Calculated properties

[hybrid DFT (HSE06)] S3 Se1 Zn4 [P6₃mc, no. 186], Sb on the Se site, substitution level 1/6 (remark: doubtful: it includes the strain energy of another functional's geometry): substitutional energy = 3.01 eV